Computed values

BeZn5S5Te (P3m1) by DFT-PBE → electron effective mass 0.18 m₀